First-principles data

amorphous InGaZnO4, In atom (with a share of the trapped electrons; neighbours O at 2.17, 2.19, 2.26, 2.37 and 2.55 Å; nearest metal Ga at 2.79 Å; 3.07 Å from the defect) at interstitial H (charge -1; as a hydroxyl; nearest metals Ga at 2.6 Å, Zn at 2.6 Å, Zn at 2.8 Å, In at 2.9 Å and In at 3.1 Å) | DFT-r2SCAN (remark: such values missed their lab check, which had only other elements; a learned potential made the glass; metals trap two of the electrons, and in HSE06 such forms are almost never as stable as charge +1) | ¹¹⁵In NQCC (C_Q) -225 MHz | ηQ 0.89
amorphous SiO2 with 4.1 OH/nm², reaction CH3O3S* + H2 → MeSO3H + H* at a full inhibitor layer of methanesulfonic acid (bound by MeSO3H + OH* → CH3SO3* + H2O; 3.4 per nm²), 1.45 nm² supercell, gas pressure 10 Pa | transition-state theory on HSE06-D3(BJ)//r2SCAN+rVV10 (remark: r2SCAN+rVV10 missed its lab check on layers' densities and losses; one patch of a glass that a learned potential made; the loss may only thin the layer; the slab has a lower form) | log10 of the net turnover frequency in s⁻¹ at 150 °C, neglecting competing reactions -18.3 | log10 of the net turnover frequency in s⁻¹ at 250 °C, neglecting competing reactions -14.4 | log10 of the net turnover frequency in s⁻¹ at 350 °C, neglecting competing reactions -11.7 | log10 of the net turnover frequency in s⁻¹ at 450 °C, neglecting competing reactions -9.8
clean Si(111)-2×2 with adatoms, band of the Si-H stretch of SiH bonded to four Si (one mode per cell) at the reacting site after the step SiH4(g) → SiH3* + H* (at an adatom and the nearest rest atom (bare Si and bare Si)), supercell cross-section 1.5 nm² | rev-vdW-DF2 (remark: the product may have lower forms) | vibrational frequency in the harmonic approximation 2042 1/cm
reaction Al(CH3CH(CH2)CH3)I2* → AlI2* + CH3CH(CH2)CH3* on Al-terminated θ-CuAl2(001) | rev-vdW-DF2 (remark: this method puts whole depositions too far uphill) | reaction energy relative to isolated adsorbed species, without coadsorbate interactions 0.17 eV
wurtzite gallium mononitride, substitutional selenium impurity at the nitrogen site, lowest-energy configuration for each charge state | DFT-r2SCAN (remark: not checked against measurements) | minimum principal component of the elastic dipole tensor, charge state +1, Fermi level at the valence band maximum (positive for expansion) 18.9 eV | middle eigenvalue of the elastic dipole tensor, charge state +1, EF at the valence band maximum (positive for lattice expansion) 21.2 eV | highest principal component of the elastic dipole tensor, P_max (charge state +1, Fermi level at the valence band maximum, positive for expansion of the host) 21.2 eV
(0001)-oriented α-Al2O3 with its surface hydroxylated to 15.3 bridging OH per nm², surface O atom (bonded to 2 Al, and to Si of the adsorbate; accepting an H bond from O; 0.1 Å above the adsorbate-free surface's top heavy atom) beside the adsorbed product of the step O-H* + Si2H6 → O-SiH3* + SiH4, adsorption density 0.73 nm⁻² | HSE06 ΔSCF on r2SCAN+rVV10 geometries (remark: its lab check passed, but had no case like this; the product may have lower forms) | O 1s binding energy (referenced to the vacuum level of the adsorbate-free surface, calibrated to one measured line) 535.26 eV | ΔBE(O 1s) vs. the substrate peak 1.11 eV
methylated silica glass (SiCOH) with three Si atoms for every two methyl groups (simulation cell Si27C18O45H54), reaction Si-O + H2 → Si-H + H-O of one molecule with one Si-O bond, site selected as typical, Si–O distance 1.61 Å, first shell of 4 O for the attacked Si and 2 Si for the leaving O, Si–O–Si = 145° | transition-state theory on r2SCAN+rVV10 (remark: not checked against measurements; the glass is a bond-switching model; no tunnelling or back reaction) | log10 of the pre-exponential factor in s⁻¹ at 25 °C, including the zero-point contribution 8.9 | log₁₀ k (k in s⁻¹, from the reactant complex, 400 °C) -11.7 | log10 of the number of reactions per bond per second at 400 °C when equilibrated with the gas at 1 bar -14.1 | log10 of the pre-exponential factor in s⁻¹ at 400 °C, including the zero-point contribution 9.0 | log₁₀ k (k in s⁻¹, from the reactant complex, 900 °C) -3.0 | log10 of the number of reactions per bond per second at 900 °C when equilibrated with the gas at 1 bar -5.3
carbon (Fd-3m, No. 227), complex formed by interstitial hydrogen and a substitutional aluminum dopant, charge 0, Cs symmetry, atom: the defect's H, with 1 C and 1 Al as neighbours | DFT-r2SCAN | highest single-atom vibrational wavenumber with all other atoms frozen 2781 1/cm | second-highest vibrational wavenumber from the single-atom partial Hessian (all other atoms frozen) 2094 1/cm | Einstein wavenumber along the softest principal axis (all other atoms fixed) 975 1/cm